Computed values

With PBEsol, we obtain for Ge6S5 in C2/m a mean distance from the Ge site to its 5 nearest neighbours of 2.660 Å.